Computed values

rhombohedral AlBiFe2O6 in R3, under uniaxial strain of +0.75% in the [0001] direction by PBEsol => hole mass (harmonic mean over directions) 1.723 m_e, largest spin moment on one atom 3.646 μB, energy relative to the unstrained cell 0.229 meV/atom, uniaxial stress, positive in tension 1.108 GPa
GeO$_3$Ti, 2D sheet by HSE06 => calculated smallest direct gap 3.191 eV
CdCl2-type Cl$_2$Ni, -3% biaxial strain in the (0001) plane by MACE-MPA-0+D3(BJ) (machine-learned potential) => lowest optical phonon at the zone centre (negative if imaginary) 156.5 cm⁻¹
Bi$_2$MnNa$_2$Zn in P$\bar{4}$m2 by SevenNet-0 (machine-learned potential) => volume 27 Å³/atom
MgO$_6$Zn$_5$ in Cm, +2.4% uniaxial strain along [100] by PBE+D3 => hole mass (harmonic mean over directions) 0.605 m_e
Ni$_5$PtSi$_3$ in Amm2, +1.2% biaxial strain in the (001) plane by PBEsol (remark: doubtful) => lattice constant a 3.103 Å, lattice constant b 10.87 Å, lattice constant c 6.239 Å, shortest distance from Pt to its first shell of neighbours 2.359 Å, longest distance from Pt to its first shell of neighbours 2.380 Å
CdSeMoO6, sheet, +1.5% biaxial strain in its plane by HSE06@PBE => ionization potential 9.6 eV
GeSiCSn in R3m by rev-vdW-DF2 => formation energy 0.2 eV/atom
GeSi$_3$ in Cm, +1.5% uniaxial strain along [100] by GFN1-xTB (tight binding) => calculated smallest direct gap 0.611 eV
HfO$_5$W in Pmm2 by SevenNet-0 (machine-learned potential) => volume 15 Å³/atom
Mn$_2$Sb in P4/nmm, no spin by r2SCAN (remark: doubtful: it includes the strain energy of another functional's geometry) => energy relative to the ferromagnetic start 662.5 meV per Mn atom
LiNi3Cu3Sn in Amm2 by MS2 => density of states within about 0.2 eV of the Fermi level 0.505 states/eV per atom
CdMg$_2$O$_4$Zn in P4/mmm, +2% biaxial strain in the (110) plane by HSE06@PBE => calculated smallest direct gap 3.553 eV
ScBN2 in P3m1 by PBEsol => lowest optical phonon at the zone centre (negative if imaginary) 162.5 cm⁻¹
AgCu$_2$Ga in F$\bar{4}$3m by PBE => density of states within about 0.2 eV of the Fermi level 0.278 states/eV per atom, mean Fermi velocity 11.82 10⁵ m/s
Ga$_3$InSb$_4$ in Pmm2, +5.4% shear strain between [001] and [100] by PBE+D3 => energy relative to the unstrained cell 9.454 meV/atom, shear stress 1.837 GPa